CsSbPoO6 (Imma) by r2SCAN -> splitting of the top two valence bands 0.01 eV
La₂YScO₆ (P2₁/c, no. 14) by r2SCAN -> splitting of the top two valence bands 0.00 eV
Na₅Pr₄Ge₄O₁₆F (I4̄, no. 82) by r2SCAN -> splitting of the top two valence bands 0.00 eV
Bi₃AsTe₆ (R3m, no. 160) by r2SCAN+rVV10 -> splitting of the top two valence bands 0.11 eV
C₇H₇NO₂S (P2₁/c, no. 14) by r2SCAN+rVV10 -> splitting of the top two valence bands 0.00 eV
TlInGeCl6 (P312) by r2SCAN+rVV10 -> splitting of the top two valence bands 1.23 eV
Cs₂MgI₂Br₂ (I4/mmm, no. 139) by r2SCAN+rVV10 -> splitting of the top two valence bands 0.22 eV
γ-SeO₂ by r2SCAN+rVV10 -> splitting of the top two valence bands 0.00 eV
BaAgScSe₃ (P2₁/m, no. 11) by r2SCAN+rVV10 -> splitting of the top two valence bands 0.23 eV
K₅TaO₄Cl₂ (Amm2, no. 38) by r2SCAN -> splitting of the top two valence bands 0.00 eV
Sr₁₀O(PO₄)₆ (P3, no. 143) by r2SCAN -> splitting of the top two valence bands 0.00 eV
BaAg₂SiSeS₃ (Cm, no. 8) by r2SCAN -> splitting of the top two valence bands 1.23 eV
LaCuZnAs₂ (P3m1, no. 156) by r2SCAN -> splitting of the top two valence bands 0.00 eV
beta-ZrNCl by r2SCAN+rVV10 -> splitting of the top two valence bands 1.46 eV
C6H6N4O2 (P-1) by r2SCAN+rVV10 -> splitting of the top two valence bands 0.10 eV
Nd2ThPN5 (I4/mcm) by r2SCAN -> splitting of the top two valence bands 0.00 eV
Ba(BrO₃)₂ (Fdd2, no. 43) by r2SCAN -> splitting of the top two valence bands 0.00 eV
La₂O₂(CN₂) (P3̄m1, no. 164) by r2SCAN -> splitting of the top two valence bands 0.00 eV
FeGe₄P₄ (P1, no. 1) by r2SCAN -> splitting of the top two valence bands 0.09 eV
Er(BH₄)₃ (Fm3̄c, no. 226) by r2SCAN -> splitting of the top two valence bands 0.00 eV
Ga₅As₃S₃ (Pmm2, no. 25) by r2SCAN -> splitting of the top two valence bands 0.23 eV
NaGaSn₂Br₆ (R3, no. 146) by r2SCAN+rVV10 -> splitting of the top two valence bands 0.34 eV
(H₃O)F (Pnma, no. 62) by r2SCAN+rVV10 -> splitting of the top two valence bands 0.00 eV
K₂AgI₃ (Pnma, no. 62) by r2SCAN+rVV10 -> splitting of the top two valence bands 0.00 eV